Calculated properties

tetragonal Be$_{2}$CdGe$_{2}$ (P4/nmm) / r2SCAN+D3(BJ) (remark: doubtful) / average DOS within approximately ±0.2 eV of the Fermi level 0.161 states/eV per atom
tetragonal GePd$_{3}$Y (P4mm) / DFT (PBEsol) / average DOS within approximately ±0.2 eV of the Fermi level 0.538 states/eV per atom / isotropic shear modulus μ (Hill approximation) 48.39 GPa / Young's modulus E in the Hill approximation 129.0 GPa / C11 179.6 GPa / C12 84.11 GPa / C13 107.5 GPa
hexagonal CW (P6$_{3}$mc), ε$_{biax}$ = +2% in the (0001) plane / r2SCAN meta-GGA / average DOS within approximately ±0.2 eV of the Fermi level 0.418 states/eV per atom / E$_{strained}$ − E$_{unstrained}$ 4.998 meV/atom / mean biaxial stress (tension positive) 3.123 GPa
Hf3ZrCN3 (R3m), +0.5% uniaxial strain along [0001] / DFT-LDA / average DOS within approximately ±0.2 eV of the Fermi level 0.275 states/eV per atom / E$_{strained}$ − E$_{unstrained}$ 0.366 meV/atom / uniaxial stress σ (positive in tension) 1.974 GPa